Calculated properties

crystal & symmetry & system & method & result \\
\hline
ZnAl2SnN4 & Pm & - & PET-MAD-S 1.6 (machine-learned potential) & bulk modulus K 176 GPa \\
Co4PtPd2Ni3 & P4mm & at a pressure of 15 GPa & PBEsol & magnetic moment 1.0 μB per atom \\
In2Ga2SSe3 & Pm & under biaxial strain of -2.4% in the (001) plane & N12-SX & computed lowest direct band-gap energy E_dir 2.157 eV \\
Ni12MgSi3 & P4/mmm & - & HSE06 & magnetic moment 0.4 μB per atom \\
NiAuPd3Al & P-6m2 & - & LAK & average DOS within approximately ±0.2 eV of the Fermi level 0.394 states/eV per atom \\
BaLa2Nb2O9 & I4/mmm & uniaxially strained by +0.5% along [100] & HSE06 & average volume per atom 14 Å^3/atom \\
CuAgGa4As2Te4 & C222 & at a pressure of 2 GPa & HSE06 & average volume per atom 26 Å^3/atom \\
Pt3Cu3Al2 & Pmmm & - & PBEsol & θ_D^el 357.5 K \\
SrMgLi2Ga2 & P-3m1 & - & r2SCAN & formation enthalpy -0.3 eV atom⁻¹ \\
CsLuZnF6 & P312 & - & MGGAC & m_e* 0.59 m0 \\
Cd6HgTe7 & R3m & - & r2SCAN & average volume per atom 35 Å^3/atom \\
BaLa3Te4 & Cmmm & - & PET-MAD-S 1.6 (machine-learned potential) & bulk modulus K 48 GPa \\